Simulation summary

the gas-phase addition Mo((CH3)3CN)2Cl2 + H2 → MoH((CH3)3CNH)((CH3)3CN)Cl2 was studied in ωB97X-D3(BJ), where its Hirshfeld charge of Mo in the first reactant equals 0.70 e, its second-reactant H-H bond length for the bond that reacts equals 0.76 Å and its MBO(H–H) for the reacting bond in the second reactant equals 1.00.
the oxidative addition reaction MoCl₄ + SiHCl₃ → MoH(SiCl₃)Cl₄ in the gas phase was studied in ωB97X-D3(BJ), where its Hirshfeld charge of Mo in the first reactant equals 0.61 e, its d(Si–H) of the reacting bond in the second reactant equals 1.47 Å, its Si-H Mayer BO (reacting bond, reactant 2) equals 0.94 and its Hirshfeld charge on Si in the second reactant equals 0.35 e.
the gas-phase oxidative addition Mo(EtCp)2 + CH3CH2I → Mo(C2H5)(EtCp)2I was studied in ωB97X-D3(BJ), where its Hirshfeld charge of Mo in the first reactant equals 0.36 e, its d(C–I) of the reacting bond in the second reactant equals 2.13 Å, its C-I Mayer BO (reacting bond, reactant 2) equals 1.03 and its C Hirshfeld charge (reaction site, second reactant) equals -0.08 e.